Relaxed structures from a DFT study of P on Si's site next to a vacancy of Hf in HfSiO4 (I41/amd)

They can include metastable forms and reference structures, such as a clean host or a free molecule. Learned potentials proposed many of the starting structures, and made any amorphous part.

A periodic cell (Hf29O120PSi29, charge -1), relaxed in HSE06:
179
Lattice="9.8859 3.2953 8.9375 3.2953 -9.8859 -8.9375 -3.2953 9.8859 -8.9375" pbc="T T T"
O 0.004 1.193 -16.008
Si -0.002 0.012 -14.904
O 1.212 -3.316 -14.475
O 1.209 0.003 -13.822
Hf 3.291 -0.016 -13.387
Si -0.008 3.261 -13.417
O 3.328 -2.088 -12.997
O 3.324 2.078 -12.977
O -0.039 4.502 -12.355
O 0.006 2.08 -12.293
Si 3.33 -3.295 -11.863
Hf 0.004 -0.007 -11.914
Si 3.308 3.295 -11.911
O 2.08 0.011 -11.504
O 4.5 0.005 -11.498
O -2.08 6.583 -11.526
O 1.989 -3.292 -11.02
O 4.645 -3.29 -10.964
O 2.084 3.328 -10.846
O 4.518 3.322 -10.834
Si 3.3 -6.624 -10.427
Si 3.287 0.011 -10.404
Hf 0.004 3.29 -10.444
Hf 6.598 3.296 -10.434
O 6.566 -1.205 -10.048
O -0.003 1.218 -9.998
O 6.604 1.213 -10.02
O -0.01 5.376 -10.014
O 3.296 -7.93 -9.455
O 3.303 1.298 -9.389
O 3.3 -5.513 -9.304
O 3.266 -1.09 -9.262
O 3.304 5.395 -9.327
Si 6.604 -0.009 -8.949
Hf 3.294 3.316 -8.934
Si -0.002 6.584 -8.926
O 1.19 3.31 -8.531
O 5.38 3.296 -8.52
O 7.802 3.281 -8.532
O 1.1 -3.271 -8.429
O 5.4 -6.616 -7.852
O 4.829 -2.894 -7.918
O 7.821 -0.022 -7.877
O -1.219 6.575 -7.858
O 1.213 6.585 -7.858
O 1.193 0.021 -7.841
O 5.417 0.033 -7.847
Hf 3.298 -6.569 -7.536
Hf 3.328 0.001 -7.545
Si -0.019 3.306 -7.453
Si 6.595 3.287 -7.452
Hf 3.297 6.596 -7.444
Si 6.375 -3.203 -7.305
O 3.288 2.072 -7.055
O 3.896 -2.25 -7.021
O 9.883 2.069 -7.02
O 3.304 4.502 -7.027
O 3.246 -4.754 -6.751
O -0.006 2.087 -6.381
O 6.615 2.088 -6.363
O -0.011 4.512 -6.377
O 6.571 4.496 -6.368
O -0.006 8.668 -6.373
O 6.485 -4.482 -6.329
O 6.657 -2.044 -6.232
Hf 6.562 -6.592 -5.952
Hf 0.01 0.033 -5.978
Si 3.302 3.275 -5.968
Hf 6.619 6.545 -5.98
Si 3.377 -3.453 -5.922
Hf 6.607 0.027 -5.919
Hf 0.006 6.593 -5.919
O 2.123 -0.133 -5.596
O 8.683 0.009 -5.552
O 2.105 6.583 -5.555
O 4.535 6.6 -5.59
O 4.536 -6.692 -5.495
O 4.543 0.009 -5.531
O 8.628 6.462 -5.491
O 2.105 -3.153 -4.956
O 8.671 -3.331 -4.859
O 2.085 3.284 -4.9
O 4.515 3.253 -4.893
O 8.67 3.321 -4.885
O 2.09 9.884 -4.863
O 4.529 -3.364 -4.777
Si 3.313 -0.033 -4.487
Si 9.884 0 -4.459
Hf 0.001 3.321 -4.462
Hf 6.594 3.296 -4.457
Si 3.335 6.588 -4.508
Hf 6.61 -3.289 -4.391
O 0.031 1.194 -4.08
O 0.038 5.382 -4.06
O 6.601 7.807 -4.074
O 6.612 -5.377 -4.042
O 6.624 -1.2 -3.977
O 6.634 1.222 -4.023
O 6.543 5.375 -4.04
O 3.385 5.36 -3.455
O 3.386 7.815 -3.453
O 9.899 -5.377 -3.396
O 3.342 -1.221 -3.379
O 9.835 -1.23 -3.411
O 3.263 1.193 -3.418
O 9.842 1.228 -3.411
Hf 3.315 -3.297 -2.963
Hf 9.907 -3.287 -2.978
Si 0.008 -0.021 -3
Hf 3.279 3.279 -2.994
Si 6.589 6.599 -2.981
Hf 3.279 9.892 -2.979
Si 6.641 0.022 -2.922
O 11.978 -3.314 -2.6
O 1.209 3.27 -2.598
O 5.37 3.279 -2.561
O 7.798 3.317 -2.556
O 5.389 9.888 -2.579
O 5.388 -3.288 -2.513
O 7.818 -3.299 -2.53
O 1.226 -0.066 -1.935
O 5.391 0.036 -1.882
O 5.394 6.611 -1.874
O 7.799 6.591 -1.9
O 7.83 0.026 -1.819
Hf 3.265 6.593 -1.619
Si 6.608 -3.279 -1.456
Hf 3.295 -0.002 -1.497
Hf 10.024 0.003 -1.483
Si 6.581 3.303 -1.487
Si 6.596 9.874 -1.497
O 9.902 -4.509 -1.083
O 3.297 -2.088 -1.066
O 9.898 -2.079 -1.071
O 3.297 2.083 -1.086
O 9.87 2.083 -1.066
O 3.253 4.51 -1.11
O 6.596 -2.063 -0.391
O 6.59 2.102 -0.395
O 6.565 4.527 -0.421
O 6.589 8.655 -0.428
O 6.604 11.075 -0.415
Si 9.892 -3.296 -0.007
Hf 6.562 0.014 0.021
Si 3.289 3.311 -0.016
Si 9.882 3.295 0.004
Hf 6.581 6.593 -0.002
Hf 6.595 13.163 -0.006
O 2.088 -0.012 0.406
O 4.501 0.001 0.415
O 4.064 6.603 0.37
O 8.636 6.592 0.419
O 8.619 -0.018 0.59
O 8.67 -3.287 1.057
O 11.074 -3.346 1.094
O 4.507 3.327 1.059
O 8.662 3.303 1.078
Si 3.289 -0.001 1.496
P 9.858 0 1.492
Hf 6.57 3.298 1.492
Hf 6.591 9.892 1.498
O 6.556 -1.209 1.922
O 6.552 1.224 1.918
O 6.523 5.394 1.875
O 6.51 7.788 1.88
O 9.883 -1.166 2.52
O 9.843 1.173 2.507
O 3.31 1.208 2.571
Si 6.585 0.006 2.989
Si 6.557 6.589 2.977
O 5.375 3.313 3.386
O 7.802 3.305 3.383
O 7.822 0.021 4.038
O 7.797 6.595 4.018
Hf 9.897 0.005 4.479
Si 6.588 3.301 4.462
O 9.885 2.075 4.834
O 6.581 2.084 5.533
O 8.672 3.243 6.997

A periodic cell (Hf29O120PSi29, charge -3), relaxed in HSE06:
179
Lattice="9.8859 3.2953 8.9375 3.2953 -9.8859 -8.9375 -3.2953 9.8859 -8.9375" pbc="T T T"
O -0.007 1.212 -15.975
Si 0.002 0 -14.9
O 1.223 -3.242 -14.47
O 1.21 -0.012 -13.821
Hf 3.295 0.013 -13.402
Si 0.04 3.3 -13.421
O 3.31 -2.081 -12.987
O 3.266 2.068 -12.967
O 0.026 2.086 -12.344
O 0.046 4.515 -12.346
Si 3.295 -3.295 -11.914
Si 3.292 3.301 -11.924
O 2.087 -0.011 -11.496
O 4.515 0.005 -11.503
O -2.084 6.554 -11.497
O 2.08 -3.284 -10.841
O 4.509 -3.307 -10.841
O 2.09 3.294 -10.828
O 4.516 3.301 -10.848
Si 3.287 -6.592 -10.427
Si 3.303 0.001 -10.427
Hf -0.013 3.291 -10.432
Hf 6.59 3.296 -10.407
O 6.573 -1.21 -10.022
O 0.001 1.213 -10.023
O 6.589 1.214 -10.03
O 0.02 5.382 -10.019
O 3.263 -7.812 -9.364
O 3.261 -5.373 -9.361
O 3.329 -1.218 -9.361
O 3.327 1.222 -9.364
O 3.294 5.382 -9.371
Hf 3.295 -3.295 -8.942
Si 0.002 0.006 -8.915
Si 6.588 0.002 -8.945
Hf 3.288 3.301 -8.946
Si 0 6.591 -8.94
O 1.223 -3.285 -8.517
O 5.367 -3.305 -8.517
O 1.224 3.293 -8.512
O 5.382 3.3 -8.523
O 7.798 3.291 -8.524
O 5.29 -6.593 -7.929
O 1.3 0.003 -7.929
O 5.381 0.007 -7.865
O 7.798 0.018 -7.87
O -1.209 6.6 -7.863
O 1.208 6.581 -7.863
Hf 3.296 6.595 -7.459
Hf 3.299 -6.592 -7.446
Si 6.589 -3.294 -7.449
Hf 3.291 0.002 -7.446
Si 0 3.298 -7.446
Si 6.59 3.296 -7.439
O 3.29 -4.505 -7.034
O 3.3 -2.085 -7.034
O 3.302 2.084 -7.037
O 9.885 2.091 -7.047
O 3.295 4.5 -7.047
O 6.572 -4.486 -6.353
O 6.594 -2.071 -6.383
O 0.02 2.103 -6.354
O 6.583 2.081 -6.373
O -0.01 4.515 -6.373
O 6.598 4.51 -6.373
O 0.01 8.666 -6.373
Hf 6.68 -6.589 -6.021
Si 3.295 -3.295 -5.958
Si 3.293 3.296 -5.962
Hf 0 6.591 -5.955
Hf 6.585 0.002 -5.948
Hf 6.595 6.589 -5.948
O 4.534 -6.591 -5.571
O 2.056 0 -5.571
O 4.492 -0.004 -5.538
O 8.664 0.047 -5.532
O 2.072 6.537 -5.532
O 4.517 6.544 -5.532
O 8.689 6.595 -5.538
O 2.084 -3.313 -4.882
O 4.506 -3.278 -4.882
O 8.679 -3.281 -4.855
O 2.084 3.307 -4.884
O 4.509 3.296 -4.897
O 8.672 3.295 -4.897
O 2.088 9.879 -4.858
Hf 6.594 -3.297 -4.464
Si 3.255 -0.004 -4.483
Si 9.887 0.023 -4.473
Hf -0.001 3.283 -4.465
Si 3.294 6.568 -4.473
Hf 6.59 3.296 -4.442
O 6.591 -1.212 -4.077
O 6.578 1.203 -4.055
O 6.602 5.389 -4.055
O 6.589 7.803 -4.077
O 6.56 -5.351 -4.024
O 0.029 1.228 -4.029
O -0.016 5.377 -4.049
O 9.886 -5.417 -3.408
O 3.248 -1.22 -3.409
O 9.907 -1.202 -3.407
O 3.268 1.209 -3.407
O 9.888 1.222 -3.386
O 3.293 5.369 -3.386
O 3.273 7.793 -3.407
Hf 3.295 -3.295 -2.979
Hf 9.884 -3.264 -2.999
Si 0.002 -0.005 -2.986
Si 6.585 -0.013 -2.971
Hf 3.314 3.289 -2.967
Hf 9.866 3.302 -2.967
Si 6.596 6.604 -2.971
Hf 3.296 9.855 -2.999
O 5.378 -3.258 -2.559
O 7.806 -3.275 -2.553
O 11.961 -3.3 -2.565
O 1.208 3.307 -2.558
O 5.377 3.296 -2.608
O 7.804 3.295 -2.608
O 5.374 9.866 -2.553
O 5.338 -0.067 -1.953
O 7.831 -0.063 -1.95
O 5.35 6.654 -1.95
O 7.843 6.658 -1.953
O 1.204 0.002 -1.89
Si 6.59 -3.256 -1.476
Hf 3.307 0.004 -1.495
Hf 9.863 0.017 -1.487
Si 6.59 3.296 -1.479
Hf 3.317 6.574 -1.487
Si 6.591 9.847 -1.476
O 9.887 -4.509 -1.092
O 3.274 -2.086 -1.081
O 9.902 -2.085 -1.085
O 3.294 2.083 -1.085
O 9.882 2.092 -1.08
O 3.299 4.499 -1.08
O 6.587 1.953 -0.656
O 6.594 4.638 -0.656
O 6.591 -2.067 -0.384
O 6.59 8.658 -0.384
O 6.591 11.095 -0.434
Si 9.888 -3.297 -0.008
Hf 0.006 -0.005 -0.008
Si 3.292 3.29 0.023
Hf 6.588 0.13 0.068
Hf 6.593 6.462 0.068
O 2.071 0.003 0.425
O 4.483 -0.027 0.398
O 8.696 -0.024 0.398
O 4.485 6.615 0.398
O 8.698 6.618 0.398
O 8.678 -3.313 1.068
O 11.095 -3.302 1.072
O 4.404 3.29 1.151
O 8.777 3.301 1.151
Si 3.294 -0.002 1.491
Si 9.887 -0.001 1.489
Hf 6.589 9.882 1.478
O 6.593 1.1 1.871
O 6.588 5.491 1.871
O 6.59 -1.329 2.008
O 6.591 7.92 2.008
O 9.882 -1.224 2.554
O 3.275 1.193 2.584
O 9.904 1.191 2.584
Hf 9.796 3.294 2.917
Si 6.59 -0.028 2.973
Si 6.591 6.62 2.973
O 5.335 3.298 3.676
O 7.845 3.293 3.677
O 7.797 -0.014 4.083
O 7.798 6.598 4.08
Hf 9.882 0.002 4.473
P 6.59 3.296 4.484
O 9.916 2.056 4.913
O 6.59 2.122 5.529
O 8.664 3.29 7.027

A periodic cell (Hf29O120PSi29, charge -1), relaxed in DD-r2SCAN (26.9% exact exchange):
179
Lattice="9.8282 3.2761 8.9057 3.2761 -9.8282 -8.9057 -3.2761 9.8282 -8.9057" pbc="T T T"
O 0.002 1.192 -15.95
Si -0.003 0.017 -14.852
O 1.205 -3.294 -14.419
O 1.202 0.007 -13.778
Si -0.009 3.245 -13.37
Hf 3.271 -0.014 -13.341
O 3.308 -2.072 -12.949
O 3.303 2.065 -12.928
O 0.003 2.07 -12.254
O -0.042 4.483 -12.318
Hf 0.002 -0.004 -11.872
Si 3.285 3.277 -11.869
Si 3.308 -3.274 -11.822
O 2.065 0.009 -11.46
O 4.475 0.003 -11.454
O -2.067 6.548 -11.484
O 1.973 -3.271 -10.986
O 4.617 -3.268 -10.929
O 2.066 3.309 -10.812
O 4.49 3.303 -10.8
Si 3.279 -6.574 -10.39
Si 3.267 0.005 -10.369
Hf -0.003 3.274 -10.406
Hf 6.557 3.278 -10.398
O 6.528 -1.199 -10.006
O -0.004 1.215 -9.96
O 6.564 1.208 -9.982
O -0.012 5.346 -9.976
O 3.276 -7.874 -9.425
O 3.282 1.285 -9.361
O 3.28 -5.469 -9.274
O 3.282 5.361 -9.298
O 3.247 -1.093 -9.235
Si 6.564 -0.007 -8.917
Hf 3.27 3.294 -8.904
Si -0.004 6.548 -8.895
O 1.179 3.292 -8.498
O 5.344 3.276 -8.487
O 7.755 3.265 -8.499
O 1.102 -3.245 -8.396
O 4.82 -2.873 -7.898
O 7.776 -0.018 -7.854
O 5.367 -6.579 -7.828
O 1.186 0.021 -7.818
O 5.384 0.034 -7.823
O -1.215 6.539 -7.835
O 1.207 6.548 -7.835
Hf 3.277 -6.526 -7.511
Hf 3.307 -0.008 -7.519
Si -0.026 3.288 -7.429
Si 6.553 3.271 -7.427
Hf 3.276 6.556 -7.419
Si 6.356 -3.182 -7.284
O 3.888 -2.232 -7.005
O 3.266 2.055 -7.027
O 9.824 2.06 -6.993
O 3.283 4.476 -7
O 3.23 -4.717 -6.729
O -0.009 2.075 -6.363
O -0.013 4.49 -6.359
O 6.53 4.474 -6.351
O -0.006 8.617 -6.356
O 6.452 -4.456 -6.316
O 6.575 2.077 -6.345
O 6.624 -2.029 -6.216
Hf 0.009 0.034 -5.957
Hf 6.579 6.512 -5.961
Hf 6.524 -6.553 -5.932
Si 3.36 -3.422 -5.908
Hf 6.569 0.03 -5.9
Si 3.281 3.254 -5.949
Hf 0.005 6.556 -5.899
O 2.109 -0.136 -5.574
O 4.508 6.564 -5.567
O 4.509 -6.649 -5.474
O 4.516 0.007 -5.508
O 8.63 0.013 -5.529
O 8.577 6.428 -5.473
O 2.09 6.546 -5.532
O 2.092 -3.123 -4.951
O 4.488 3.234 -4.881
O 2.069 3.265 -4.888
O 8.617 3.306 -4.873
O 2.077 9.828 -4.851
O 4.505 -3.336 -4.768
O 8.618 -3.311 -4.844
Si 3.292 -0.032 -4.471
Si 3.314 6.551 -4.492
Hf 6.571 -3.268 -4.376
Si 9.825 0.003 -4.443
Hf -0.001 3.304 -4.448
Hf 6.554 3.28 -4.443
O 0.031 1.192 -4.062
O 6.563 7.766 -4.059
O 6.57 -5.343 -4.025
O 6.585 -1.193 -3.96
O 6.594 1.219 -4.007
O 6.504 5.346 -4.025
O 0.037 5.351 -4.043
O 9.839 -5.343 -3.388
O 3.322 -1.213 -3.37
O 9.774 -1.222 -3.403
O 3.241 1.19 -3.412
O 9.781 1.226 -3.402
O 3.364 5.33 -3.445
O 3.364 7.772 -3.444
Hf 3.295 -3.275 -2.955
Hf 9.847 -3.265 -2.967
Si 0.007 -0.016 -2.99
Hf 3.258 3.262 -2.985
Si 6.55 6.564 -2.973
Hf 3.259 9.835 -2.97
Si 6.601 0.025 -2.914
O 11.905 -3.289 -2.587
O 1.203 3.257 -2.585
O 5.355 9.832 -2.566
O 5.354 -3.269 -2.502
O 7.772 -3.28 -2.517
O 5.335 3.264 -2.549
O 7.752 3.302 -2.545
O 1.219 -0.062 -1.932
O 5.358 0.038 -1.88
O 5.357 6.576 -1.877
O 7.75 6.556 -1.898
O 7.785 0.028 -1.818
Hf 3.247 6.558 -1.611
Si 6.568 -3.26 -1.451
Hf 3.275 0.001 -1.492
Hf 9.96 0.006 -1.475
Si 6.541 3.287 -1.483
Si 6.557 9.82 -1.493
O 9.842 -4.482 -1.076
O 3.276 -2.072 -1.059
O 9.837 -2.063 -1.063
O 3.277 2.074 -1.08
O 9.808 2.073 -1.059
O 3.233 4.491 -1.097
O 6.556 -2.049 -0.395
O 6.552 2.091 -0.4
O 6.523 4.504 -0.423
O 6.548 8.607 -0.431
O 6.565 11.016 -0.419
Si 9.832 -3.275 -0.008
Hf 6.525 0.016 0.02
Si 3.269 3.294 -0.016
Si 9.822 3.278 0.003
Hf 6.522 6.558 0
Hf 6.555 13.091 -0.007
O 2.074 -0.008 0.407
O 4.477 0.004 0.416
O 4.075 6.569 0.374
O 8.575 6.556 0.422
O 8.575 -0.017 0.585
O 8.616 -3.265 1.049
O 11.009 -3.324 1.085
O 4.482 3.308 1.05
O 8.608 3.288 1.069
Si 3.27 0.001 1.489
P 9.807 0.003 1.485
Hf 6.531 3.281 1.486
Hf 6.552 9.837 1.493
O 6.52 -1.202 1.916
O 6.517 1.219 1.913
O 6.481 5.362 1.874
O 6.467 7.748 1.879
O 9.828 -1.158 2.505
O 9.782 1.172 2.492
O 3.291 1.204 2.557
Si 6.548 0.007 2.977
Si 6.517 6.553 2.967
O 5.341 3.294 3.377
O 7.758 3.288 3.375
O 7.779 0.022 4.018
O 7.752 6.558 3.999
Si 6.548 3.284 4.446
Hf 9.84 0.009 4.46
O 9.826 2.065 4.821
O 6.542 2.071 5.508
O 8.618 3.228 6.969

A periodic cell (Hf29O120PSi29, charge -3), relaxed in DD-r2SCAN (26.9% exact exchange):
179
Lattice="9.8282 3.2761 8.9057 3.2761 -9.8282 -8.9057 -3.2761 9.8282 -8.9057" pbc="T T T"
O -0.007 1.205 -15.912
Si 0.002 -0.003 -14.845
O 1.216 -3.226 -14.414
O 1.205 -0.014 -13.775
Hf 3.276 0.012 -13.353
Si 0.042 3.279 -13.372
O 3.291 -2.068 -12.935
O 3.246 2.054 -12.915
O 0.028 2.072 -12.303
O 0.048 4.49 -12.305
Si 3.276 -3.277 -11.87
Si 3.272 3.281 -11.88
O 4.49 0.006 -11.456
O 2.072 -0.012 -11.449
O -2.07 6.513 -11.449
O 2.066 -3.265 -10.805
O 4.485 -3.288 -10.804
O 2.077 3.274 -10.791
O 4.492 3.282 -10.813
Si 3.269 -6.554 -10.388
Si 3.282 0.001 -10.388
Hf -0.012 3.271 -10.393
Hf 6.552 3.275 -10.368
O 6.533 -1.205 -9.981
O -0.002 1.207 -9.982
O 6.55 1.208 -9.988
O 0.021 5.348 -9.977
O 3.245 -7.769 -9.332
O 3.242 -5.341 -9.33
O 3.309 -1.212 -9.33
O 3.306 1.216 -9.332
O 3.275 5.35 -9.339
Hf 3.276 -3.277 -8.908
Si 6.548 0.001 -8.911
Hf 3.269 3.282 -8.912
Si 0 6.552 -8.907
O 1.217 -3.267 -8.481
O 5.334 -3.286 -8.481
O 1.219 3.273 -8.476
O 5.349 3.281 -8.487
O 7.754 3.27 -8.487
O 5.265 -6.555 -7.904
O 1.287 0.002 -7.904
O 5.346 0.007 -7.839
O 7.753 0.016 -7.844
O 1.203 6.543 -7.837
O -1.204 6.56 -7.837
Hf 3.283 -6.554 -7.418
Si 6.55 -3.275 -7.42
Hf 3.269 0.001 -7.418
Si 0 3.278 -7.418
Si 6.552 3.275 -7.41
Hf 3.278 6.558 -7.43
O 3.272 -4.482 -7.003
O 3.28 -2.072 -7.003
O 3.282 2.07 -7.007
O 9.827 2.075 -7.017
O 3.276 4.476 -7.017
O 6.555 -2.058 -6.363
O 6.544 2.066 -6.352
O -0.01 4.49 -6.352
O 6.559 4.485 -6.352
O 0.009 8.613 -6.352
O 6.533 -4.461 -6.333
O 0.021 2.089 -6.333
Hf 6.643 -6.551 -6
Si 3.276 -3.277 -5.935
Hf 6.545 0.001 -5.925
Si 3.274 3.278 -5.94
Hf 6.558 6.55 -5.925
Hf 0 6.552 -5.932
O 4.512 -6.553 -5.547
O 2.04 0 -5.547
O 4.465 -0.005 -5.513
O 8.611 0.044 -5.508
O 2.059 6.5 -5.508
O 4.492 6.507 -5.508
O 8.639 6.556 -5.513
O 2.07 -3.295 -4.867
O 4.481 -3.258 -4.867
O 2.071 3.289 -4.869
O 4.484 3.277 -4.882
O 8.619 3.274 -4.882
O 8.626 -3.267 -4.839
O 2.073 9.825 -4.843
Si 3.233 -0.004 -4.466
Si 9.829 0.02 -4.455
Si 3.275 6.531 -4.455
Hf 6.555 -3.278 -4.447
Hf 0 3.263 -4.448
Hf 6.552 3.275 -4.424
O 6.553 -1.208 -4.057
O 6.551 7.759 -4.057
O 6.521 -5.319 -4.005
O 0.029 1.221 -4.01
O 6.539 1.196 -4.035
O -0.016 5.343 -4.029
O 6.564 5.355 -4.035
O 9.828 -5.385 -3.398
O 3.227 -1.215 -3.399
O 9.85 -1.199 -3.398
O 3.247 1.203 -3.397
O 9.83 1.215 -3.376
O 3.274 5.336 -3.376
O 3.254 7.75 -3.398
Hf 3.276 -3.277 -2.967
Hf 9.827 -3.248 -2.986
Si 0.003 -0.006 -2.974
Si 6.546 -0.014 -2.959
Hf 3.295 3.27 -2.955
Hf 9.809 3.281 -2.955
Si 6.558 6.565 -2.959
Hf 3.276 9.799 -2.986
O 11.89 -3.283 -2.55
O 5.344 3.276 -2.594
O 7.759 3.275 -2.594
O 7.763 -3.255 -2.537
O 5.345 -3.238 -2.544
O 1.204 3.287 -2.543
O 5.34 9.806 -2.537
O 5.305 -0.069 -1.948
O 7.786 -0.066 -1.944
O 1.198 0.001 -1.885
O 5.318 6.617 -1.944
O 7.798 6.62 -1.948
Si 6.551 -3.236 -1.468
Hf 3.287 0.003 -1.487
Hf 9.806 0.015 -1.48
Si 6.552 3.275 -1.472
Hf 3.297 6.536 -1.48
Si 6.552 9.787 -1.468
O 9.829 -4.485 -1.082
O 3.254 -2.073 -1.072
O 9.847 -2.073 -1.075
O 3.277 2.068 -1.076
O 9.821 2.077 -1.071
O 3.282 4.474 -1.071
O 6.548 1.939 -0.656
O 6.555 4.612 -0.656
O 6.552 -2.052 -0.383
O 6.551 8.603 -0.383
O 6.552 11.029 -0.434
Si 9.832 -3.278 -0.005
Hf 0.006 -0.007 -0.007
Si 3.281 3.27 0.024
Si 9.823 3.281 0.024
Hf 6.549 0.125 0.072
Hf 6.554 6.425 0.072
O 2.057 0.002 0.43
O 4.457 -0.029 0.402
O 8.644 -0.028 0.402
O 4.459 6.579 0.402
O 8.646 6.58 0.402
O 8.627 -3.294 1.062
O 11.034 -3.284 1.067
O 4.386 3.27 1.145
O 8.717 3.281 1.145
Si 3.275 -0.003 1.488
Si 9.83 -0.002 1.485
Hf 6.55 9.822 1.476
O 6.554 1.102 1.869
O 6.549 5.449 1.869
O 6.551 -1.315 2.005
O 6.552 7.866 2.004
O 9.825 -1.22 2.543
O 3.254 1.186 2.573
O 9.847 1.184 2.573
Hf 9.736 3.274 2.906
Si 6.551 -0.02 2.964
Si 6.552 6.571 2.964
O 5.303 3.278 3.669
O 7.8 3.273 3.669
O 7.753 -0.01 4.066
O 7.754 6.555 4.063
Hf 9.825 0.001 4.459
P 6.552 3.275 4.471
O 9.858 2.041 4.901
O 6.551 2.108 5.507
O 8.612 3.269 6.998

A periodic cell (Hf29O120PSi29, charge -3), relaxed in r2SCAN:
179
Lattice="9.8719 3.2906 8.956 3.2906 -9.8719 -8.956 -3.2906 9.8719 -8.956" pbc="T T T"
O -0.007 1.212 -16.004
Si 0.001 -0.003 -14.929
O 1.224 -3.239 -14.497
O 1.212 -0.014 -13.851
Hf 3.29 0.012 -13.428
Si 0.042 3.294 -13.448
O 3.306 -2.075 -13.01
O 3.26 2.061 -12.99
O 0.029 2.078 -12.371
O 0.049 4.511 -12.373
Si 3.29 -3.291 -11.937
Si 3.287 3.295 -11.947
O 2.078 -0.012 -11.515
O 4.511 0.005 -11.523
O -2.077 6.541 -11.516
O 2.073 -3.279 -10.864
O 4.507 -3.303 -10.864
O 4.514 3.296 -10.872
O 2.084 3.288 -10.85
Hf -0.013 3.286 -10.452
Si 3.283 -6.584 -10.447
Si 3.297 0.001 -10.447
Hf 6.581 3.29 -10.427
O 6.562 -1.212 -10.04
O -0.004 1.214 -10.039
O 6.579 1.215 -10.047
O 0.021 5.369 -10.036
O 3.259 -7.806 -9.383
O 3.256 -5.363 -9.381
O 3.324 -1.22 -9.381
O 3.321 1.224 -9.383
O 3.29 5.372 -9.391
Hf 3.29 -3.291 -8.959
Si 6.577 0.001 -8.962
Hf 3.284 3.297 -8.963
Si 0 6.581 -8.957
O 1.225 -3.281 -8.53
O 5.356 -3.301 -8.53
O 1.226 3.287 -8.526
O 5.371 3.295 -8.538
O 7.791 3.285 -8.538
O 5.286 -6.584 -7.946
O 1.294 0.002 -7.946
O 5.368 0.007 -7.882
O 7.79 0.017 -7.886
O -1.211 6.59 -7.879
O 1.21 6.572 -7.879
Hf 3.297 -6.584 -7.46
Si 6.579 -3.289 -7.462
Hf 3.284 0.001 -7.46
Si 0 3.293 -7.46
Si 6.581 3.29 -7.453
Hf 3.292 6.587 -7.473
O 9.87 2.082 -7.058
O 3.291 4.498 -7.058
O 3.286 -4.504 -7.045
O 3.295 -2.079 -7.045
O 3.297 2.077 -7.048
O 6.562 -4.484 -6.367
O 6.584 -2.065 -6.397
O 0.021 2.096 -6.367
O 6.573 2.074 -6.386
O -0.011 4.512 -6.386
O 6.589 4.506 -6.386
O 0.01 8.649 -6.386
Hf 6.672 -6.581 -6.034
Si 3.29 -3.291 -5.969
Hf 6.574 0.001 -5.959
Si 3.288 3.292 -5.973
Hf 0 6.581 -5.965
Hf 6.587 6.579 -5.959
O 4.534 -6.583 -5.581
O 2.047 0 -5.581
O 4.487 -0.005 -5.545
O 8.647 0.045 -5.54
O 2.066 6.529 -5.541
O 4.514 6.535 -5.54
O 8.674 6.585 -5.545
O 2.077 -3.31 -4.893
O 4.503 -3.273 -4.893
O 8.663 -3.283 -4.867
O 2.078 3.304 -4.895
O 4.506 3.292 -4.907
O 8.655 3.288 -4.907
O 2.08 9.87 -4.87
Hf 6.584 -3.293 -4.472
Si 3.247 -0.004 -4.492
Si 9.873 0.021 -4.48
Hf -0.001 3.277 -4.472
Si 3.289 6.559 -4.481
Hf 6.581 3.29 -4.45
O 6.582 -1.215 -4.082
O 6.568 1.204 -4.059
O -0.016 5.365 -4.054
O 6.593 5.376 -4.059
O 6.58 7.795 -4.082
O 6.55 -5.34 -4.029
O 0.03 1.228 -4.034
O 9.87 -5.406 -3.416
O 3.241 -1.222 -3.417
O 9.894 -1.207 -3.416
O 3.261 1.211 -3.415
O 9.874 1.222 -3.393
O 3.288 5.358 -3.393
O 3.268 7.787 -3.416
Hf 3.29 -3.291 -2.984
Hf 9.871 -3.262 -3.004
Si 0.003 -0.006 -2.991
Si 6.575 -0.014 -2.976
Hf 3.309 3.284 -2.972
Hf 9.852 3.296 -2.972
Si 6.587 6.594 -2.976
Hf 3.291 9.842 -3.004
O 5.367 -3.252 -2.56
O 7.799 -3.269 -2.554
O 11.941 -3.298 -2.567
O 1.212 3.302 -2.559
O 5.366 3.29 -2.608
O 7.795 3.29 -2.608
O 5.362 9.849 -2.554
O 5.326 -0.068 -1.958
O 7.823 -0.065 -1.954
O 5.339 6.645 -1.954
O 7.835 6.648 -1.958
O 1.206 0.001 -1.894
Si 6.58 -3.249 -1.477
Hf 3.302 0.003 -1.496
Hf 9.849 0.016 -1.488
Si 6.581 3.29 -1.48
Hf 3.312 6.565 -1.488
Si 6.581 9.829 -1.477
O 9.873 -4.507 -1.091
O 3.268 -2.08 -1.08
O 9.89 -2.08 -1.084
O 3.294 2.076 -1.083
O 9.862 2.084 -1.077
O 3.299 4.496 -1.077
O 6.577 1.949 -0.652
O 6.584 4.631 -0.652
O 6.581 -2.059 -0.384
O 6.58 8.639 -0.384
O 6.581 11.08 -0.435
Si 9.875 -3.293 -0.006
Hf 0.006 -0.008 -0.007
Si 3.296 3.284 0.026
Si 9.865 3.296 0.026
Hf 6.578 0.128 0.074
Hf 6.583 6.452 0.074
O 2.064 0.002 0.43
O 4.48 -0.029 0.403
O 8.68 -0.027 0.403
O 4.482 6.607 0.402
O 8.682 6.609 0.403
O 8.663 -3.308 1.07
O 11.084 -3.299 1.074
O 4.411 3.285 1.155
O 8.75 3.296 1.156
Si 3.289 -0.004 1.496
Si 9.873 -0.003 1.494
Hf 6.579 9.865 1.483
O 6.583 1.112 1.876
O 6.578 5.468 1.876
O 6.58 -1.324 2.015
O 6.581 7.904 2.015
O 9.868 -1.227 2.559
O 3.269 1.194 2.589
O 9.89 1.192 2.589
Hf 9.781 3.289 2.922
Si 6.581 -0.019 2.979
Si 6.581 6.599 2.979
O 5.326 3.292 3.68
O 7.837 3.289 3.682
O 7.789 -0.009 4.09
O 7.79 6.582 4.086
Hf 9.868 0.001 4.484
P 6.581 3.29 4.493
O 9.903 2.048 4.927
O 6.58 2.114 5.54
O 8.648 3.285 7.039
